Computed values

reaction CH3OH* → CH3* + OH* on Ru(0001) precovered with 1.9 (EtCp) per nm², surface cell area 1.59 nm² by r2SCAN+rVV10//rev-vdW-DF2 (remark: the same calculation in rev-vdW-DF2 missed its lab check on clean surfaces' barriers; a structure isn't fully relaxed) => activation barrier relative to the adsorbed reactant 1.29 eV, transition-state energy relative to the separately adsorbed products 2.34 eV, transition-state energy relative to the gas-phase reactant 0.67 eV
polar o-phase (Pca21) HfO<sub>2</sub> (001) film with 6 layers of metal ions and vacuum on both sides, polar axis: c, cell: 1x2 (52 Å²), adsorbates: OH⁻ (positive face) and H⁺ (negative face), pairs per cell: 3 by LDA on r2SCAN+rVV10 geometries (remark: not checked against measurements; sensitive to the arrangement of H) => E<sub>vac</sub> at the face with positive polarisation charge referenced to E<sub>vac</sub> at the face with negative polarisation charge 0.69 eV
bilayer of α-In2Se3 (fourfold side up) on α-In2Se3 (fourfold side down) midway between AbBcA BaCcB and AbBcA CbAaC stacking, planes listed from the bottom, A/B/C for anions, doped via symmetric top and back gates, Fermi-Dirac smearing of 300 K, atomic coordinates frozen by rev-vdW-DF2 with spin-orbit coupling (remark: not checked against measurements) => electronic free energy relative to AbBcA BaCcB stacking with 3×10¹³ electrons per cm² 23.59 meV per unit cell
unsupported w-AlN(10-10) film (P6_3mc, 6 cation layers), 2×1 slab, coverage of 2 HF per 31 Å² on each face by r2SCAN+rVV10 (remark: not checked against measurements; sensitive to the arrangement of H) => absolute electrostatic potential energy difference between the vacuum regions on either side of the slab 0.01 eV, ionisation energy change ΔIE from the bare film (bulk band-edge reference, two-face average) 2.22 eV
amorphous mixed oxide of indium, gallium and zinc in the atomic proportions 3:1:2, Zn atom (bonded to 4 O; 2.56 Å from the defect) at interstitial H (charge -1; as H on metal; nearest metals Zn at 1.8 Å, In at 1.8 Å, Ga at 2.3 Å, Zn at 2.6 Å and In at 3.5 Å) by HSE06 on r2SCAN geometries (remark: such values missed their lab check; a learned potential made the glass; usually not the lowest form at this charge) => ⁶⁷Zn NQCC (C_Q) 21.5 MHz
single O dopant replacing a host atom 3.8 Å under the Ir(100) surface, oxygen relaxes away from the ideal site by RPBE on rescaled rev-vdW-DF2 geometries (remark: the same calculation in rev-vdW-DF2 missed its lab check on pure metals; the real surface reconstructs, unlike this one) => substitution energy ΔE<sub>sub</sub> (O reservoir: H<sub>2</sub>O gas minus H<sub>2</sub>, Ir reservoir: solid Ir) 4.58 eV
gaseous TaCl2(NMe2)⁻, anion of: dichloro(dimethylamido)tantalum by ωB97M-V//ωB97X-D3(BJ) (remark: a ground state's spin is unsure) => spin degeneracy of the electronic ground state 2
gaseous AlH3(PMe3), name: trihydrido(trimethylphosphine)aluminium by CCSD(T)//ωB97X-D3(BJ) (remark: not checked against measurements; the ion is at best metastable) => vertical detachment energy (VDE) of the anion as a loosely bound fragment complex 1.23 eV
amorphous SiBCN containing 8 atomic percent hydrogen (modeled as Si<sub>28</sub>B<sub>24</sub>N<sub>54</sub>C<sub>8</sub>H<sub>10</sub>), reaction B-N + HF → B-F + H-N of one molecule with one B-N bond, for one representative 1.43 Å B–N bond, attacked B coordinated by 3 N, leaving N by 3 B, at 111° and 123° to the breaking bond by transition-state theory on r2SCAN+rVV10 (remark: not checked against measurements; the glass is a bond-switching model; the attacked bond doesn't fully break; no tunnelling or back reaction) => log10 of the frequency factor in s⁻¹ at 25 °C, zero-point term included 13.5, log10 of the frequency factor in s⁻¹ at 400 °C, zero-point term included 12.7, log10 of the frequency factor in s⁻¹ at 900 °C, zero-point term included 12.5
coincidence interface of B20 CoSi(001) with O-terminated α-quartz SiO2(0001), 8:7 surface unit cells, twist angle 0°, in-plane strain in SiO<sub>2</sub> of 2.9% and 1.8% by PBEsol (remark: not checked against measurements; an idealized interface; a lower structure may exist; the partner has distorted; the bare oxygen-rich face may have a lower form; the interface was relaxed in a higher electronic state; its electronic or magnetic state is unsure) => work of cleavage in CoSi, interfacial layer retained at the interface 4.19 J m⁻²
C in bcc Mo (at the Σ3 (110) twist GB), interstitial occupancy, solute areal density of 2.37×10¹⁴ cm⁻² by PBEsol + Landauer transport (remark: the same calculation in r2SCAN missed its lab check on pure metals' clean boundaries; may not be converged) => excess specific resistance relative to the clean boundary 0.088 fΩ m², areal resistance 0.829 fΩ m², average reflection probability R 49.8 %, area-normalised Landauer conductance, G/A 0.6010 ×10¹⁵ S/m²
amorphous TiO2 with 4.1 OH per nm², reaction O-H* + Ru(dmpd)2 → O-Ru(dmpd)* + Hdmpd (Ru(dmpd)2 = bis(2,4-dimethylpentadienyl)ruthenium), 1.46 nm² cell, gas at 10 Pa by transition-state theory on r2SCAN+rVV10 (remark: this method missed its lab check on sticking probabilities; one patch of a glass that a learned potential made) => Arrhenius activation energy at 250 °C, relative to the adsorbed state 0.66 eV, log10(A / s⁻¹) for the reaction from the adsorbed state at 250 °C 11.9, log10 of the surface reaction rate constant relative to the adsorbed state, k in s⁻¹, T = 250 °C 5.5, base-10 logarithm of the reverse rate coefficient in s⁻¹ at 250 °C 5.7, log10 of the one-way (forward) rate per site in s⁻¹ at 250 °C, with no reverse reaction 3.2
homogeneous gas-phase protolytic reaction between SiH(CH<sub>3</sub>)<sub>3</sub> and CH<sub>3</sub>OH producing SiH(CH<sub>3</sub>)<sub>2</sub>(OCH<sub>3</sub>) and CH<sub>4</sub> by ωB97M-V//ωB97X-D3(BJ) (remark: this method missed its lab check on activation energies) => enthalpy of the singlet transition state relative to the separated reactants at 298 K 170.7 kJ mol⁻¹
MoSi<sub>2</sub> (space group #139), freestanding 1.81 nm (110) film, slab of 8 atomic layers, ordered H adlayer (5.6 atoms/nm²) on the top surface by RPBE on rescaled r2SCAN geometries (remark: not checked against measurements) => E<sub>ads</sub> per H atom (vs. ½ H<sub>2</sub>, negative = exothermic, ZPE excluded) -0.13 eV
AlClF<sub>2</sub>(ads) on CoAl(110) with Al/Co termination by RPBE//rev-vdW-DF2 (remark: the same calculation in rev-vdW-DF2 missed its lab check on binding energies) => harmonic Gibbs free energy of adsorption at 10 Pa and 200 °C 0.14 eV, harmonic Gibbs free energy of adsorption at 10 Pa and 300 °C 0.40 eV, harmonic Gibbs free energy of adsorption at 10 Pa and 400 °C 0.65 eV
oxygen-vacancy–hydrogen complex near the interface of an amorphous Al<sub>2</sub>O<sub>3</sub> film on amorphous InGaZn<sub>4</sub>O<sub>7</sub>, within non-crystalline InGaZn<sub>4</sub>O<sub>7</sub>, 2.2 Å from interface no. 1 by HISS (remark: one site in one model; a lower structure may be missing; the passivant doesn't stay bonded at the defect; not checked against measurements) => E<sub>b</sub>(H) at constant q = +2 (vs. free H atom, E<sub>b</sub> > 0 means bound) 2.43 eV
gaseous CrI2⁺, rearranged, cation of: chromium diiodide by ωB97M-V//ωB97X-D3(BJ) => spin degeneracy of the electronic ground state 6
otherwise H-covered Ge(110), reaction Ge2H6(g) → GeH3* + GeH3* (dissociative adsorption) at two bonded surface atoms (bare Ge and bare Ge), 1.36 nm² cell by transition-state theory on RPBE//r2SCAN+rVV10 (remark: r2SCAN+rVV10 missed its lab check on barriers) => log₁₀ of the rate of crossing the barrier from the gas, per free site, in s⁻¹, at p = 1 Torr and T = 300 °C -8.5, log₁₀ of the rate of crossing the barrier from the gas, per free site, in s⁻¹, at p = 1 Torr and T = 400 °C -7.0, log₁₀ of the rate of crossing the barrier from the gas, per free site, in s⁻¹, at p = 1 Torr and T = 500 °C -5.9
unimolecular decomposition of OsF<sub>4</sub>(g) to OsF<sub>3</sub>(g) and F(g) by ωB97M-V//ωB97X-D3(BJ) (remark: not checked against measurements; a ground state's spin is unsure) => 0 K bond dissociation energy 4.20 eV
substitutional Ta on the Li site at the 180° (11-20) domain wall of LiNbO<sub>3</sub> (R3c), on the Y wall with the defect in charge state +4 at (0.25, 0.25, 0.25) of the paraelectric parent's rhombohedral cell, one defect every 82 Å² of wall by r2SCAN on r2SCAN+rVV10 geometries (remark: not checked against measurements; a deeper place may be missing; uncorrected for its images' field, which can attract the wall) => binding energy of the defect to the domain wall, positive for attraction 0.073 eV
gas-phase reaction Ru2Cl4(CO)6 → Ru2Cl4(CO)5 + CO by ωB97M(2)//PBE0-D3(BJ) (remark: the same calculation in ωB97M-V missed its lab check) => enthalpy of reaction at 298 K 39.9 kJ mol⁻¹
a-In-Zn-O (cation ratio In:Zn = 1:3), In atom (bonded to 4 O; to 5 O without the defect; 2.40 Å from the defect) at an O vacancy holding two H (charge 0; as two H on metals; the missing O was bonded to 2 In and 2 Zn; nearest metals Zn at 1.9 Å, Zn at 2.3 Å, In at 2.4 Å, In at 2.6 Å and Zn at 2.7 Å) by r2SCAN (remark: such values missed their lab check, which had only other elements; a learned potential made the glass; includes a lasting rearrangement of the glass) => ¹¹⁵In NMR quadrupolar coupling parameter C_Q -157 MHz, quadrupole asymmetry parameter η 0.37
alpha-quartz SiO2 (space group P3221), Al on Si's site next to N on O's site, charge +1, spin 1/2, about C1 symmetry, nucleus: Si with 4 O at 1.59 to 1.65 Å, 4.19 Å from the atom with the most spin by HSE06 (remark: the isotropic part lacks core polarization) => ²⁹Si principal hyperfine coupling constant (smallest in magnitude) -4.04 MHz, ²⁹Si hyperfine parameter A<sub>2</sub> (principal values ordered by magnitude) -4.06 MHz, largest-magnitude principal component of A(²⁹Si) -5.86 MHz
gaseous ZrF3(OH), name: trifluoro(hydroxo)zirconium by ωB97X-D3(BJ) => ZPE 0.503 eV, harmonic wavenumber of the lowest-frequency vibration 163 cm⁻¹, highest harmonic vibrational frequency 4009 cm⁻¹